Calculated properties

| formula | system | method | remark | average ECN of La | mean La–ligand bond length [Å] | average q_Bader(La) [e] | shortest interatomic distance between La and H [Å] | average change in bond vectors far from the dopants [Å] |
|---|---|---|---|---|---|---|---|---|
| free-standing (-111) slab of monoclinic (P21/c) ZrO2 with 6 cation layers | bare, doped with 1 La for Zr and 1 interstitial H per 44 Å² cell, dopants in the outermost cation layer | r2SCAN+rVV10 | not checked against measurements | 5.9 | 2.391 | 2.16 | 3.42 | 0.01 |
| freestanding (001)-oriented Hf0.5Zr0.5O2 thin film 6 cation layers thick, cut from the ferroelectric orthorhombic Pca2_1 phase | polar axis c, Hf and Zr in alternate planes, 1×2 cell, with 2 × (OH⁻ added on the positive face and H⁺ added on the negative face), doped with 1 La for Hf and 1 interstitial H per 53 Å² cell, dopants in the middle layers | r2SCAN+rVV10 | not checked against measurements; includes a lasting rearrangement of the host | 6.1 | 2.382 | 2.16 | 3.19 | 0.14 |